Calculated properties

1. CsTlZnCl4 (P21/m): r²SCAN+rVV10 principal EFG component V_zz at the Zn site 1.40 ×10²¹ V/m², Zn-site field-gradient asymmetry parameter 0.24, Zn quadrupolar coupling constant C_Q (absolute value) 4.12 MHz, highest Zn NQR frequency 1.22 MHz
2. palladium tin telluride PdSnTe (Pbca, no. 61): r2SCAN principal EFG component V_zz at the Pd site -1.51 ×10²¹ V/m², Pd-site field-gradient asymmetry parameter 0.71, Pd quadrupolar coupling constant C_Q (absolute value) 24.1 MHz, highest Pd NQR frequency 6.69 MHz, principal EFG component V_zz at the Sn site 13.3 ×10²¹ V/m², Sn-site field-gradient asymmetry parameter 0.99
3. lanthanum yttrium iridium silicide LaYIr4Si4 (P4/mmm, no. 123): r2SCAN principal EFG component V_zz at the La site -8.36 ×10²¹ V/m², La-site field-gradient asymmetry parameter 0.00, La quadrupolar coupling constant C_Q (absolute value) 41.6 MHz, highest La NQR frequency 8.92 MHz, principal EFG component V_zz at the Y site -3.65 ×10²¹ V/m², Y-site field-gradient asymmetry parameter 0.00
4. intermetallic YScNi10 (Pmmm, no. 47): r2SCAN principal EFG component V_zz at the Y site 6.72 ×10²¹ V/m², Y-site field-gradient asymmetry parameter 0.07, principal EFG component V_zz at the Sc site 3.99 ×10²¹ V/m², Sc-site field-gradient asymmetry parameter 0.03, Sc quadrupolar coupling constant C_Q (absolute value) 21.3 MHz, highest Sc NQR frequency 4.55 MHz
5. Cr3SBr4Cl3 (P3m1, no. 156): r²SCAN+U+rVV10 principal EFG component V_zz at the Cr site -0.86 ×10²¹ V/m², Cr-site field-gradient asymmetry parameter 0.06, Cr quadrupolar coupling constant C_Q (absolute value) 3.12 MHz, highest Cr NQR frequency 1.56 MHz, principal EFG component V_zz at the S site -3.91 ×10²¹ V/m², S-site field-gradient asymmetry parameter 0.00
6. rubidium strontium plutonium oxide Rb3SrPu2O9 (Cm, no. 8): r²SCAN+U principal EFG component V_zz at the Sr site -1.91 ×10²¹ V/m², Sr-site field-gradient asymmetry parameter 0.12, Sr quadrupolar coupling constant C_Q (absolute value) 14.1 MHz, highest Sr NQR frequency 2.35 MHz
7. niobium iron silicide Nb4Fe4Si7 (I4/mmm, no. 139): r2SCAN principal EFG component V_zz at the Fe site -2.25 ×10²¹ V/m², Fe-site field-gradient asymmetry parameter 0.57
8. cesium magnesium manganese chloride Cs3MgMn2Cl9 (R3m, no. 160): r²SCAN+U+rVV10 principal EFG component V_zz at the Mg site -0.031 ×10²¹ V/m², Mg-site field-gradient asymmetry parameter 0.03, Mg quadrupolar coupling constant C_Q (absolute value) 0.149 MHz, highest Mg NQR frequency 0.045 MHz
9. Al5As2PSe3 (Pmm2): r2SCAN principal EFG component V_zz at the As site 1.36 ×10²¹ V/m², As-site field-gradient asymmetry parameter 0.82, As quadrupolar coupling constant C_Q (absolute value) 10.2 MHz, highest As NQR frequency 5.64 MHz, principal EFG component V_zz at the P site 0.23 ×10²¹ V/m², P-site field-gradient asymmetry parameter 0.18
10. potassium thulium copper selenide KTm2Cu3Se5 (Cmcm, no. 63): r2SCAN principal EFG component V_zz at the K site 1.02 ×10²¹ V/m², K-site field-gradient asymmetry parameter 0.67, K quadrupolar coupling constant C_Q (absolute value) 1.48 MHz, highest K NQR frequency 0.794 MHz
11. Na2Hf(OH)6 (R-3, no. 148): r²SCAN+rVV10 principal EFG component V_zz at the H site 4.35 ×10²¹ V/m², H-site field-gradient asymmetry parameter 0.02, H quadrupolar coupling constant C_Q (absolute value) 0.300 MHz, highest H NQR frequency 0.227 MHz
12. intermetallic LaRhCuSn2 (P2_1/m, no. 11): r2SCAN principal EFG component V_zz at the Cu site -0.64 ×10²¹ V/m², Cu-site field-gradient asymmetry parameter 0.63, Cu quadrupolar coupling constant C_Q (absolute value) 3.43 MHz, highest Cu NQR frequency 1.82 MHz